Simulation summary

1. tetragonal AlRu₄Si₃ in I4/mmm, No. 139: DFT-r2SCAN net magnetic moment μ 0.00 Bohr magnetons per atom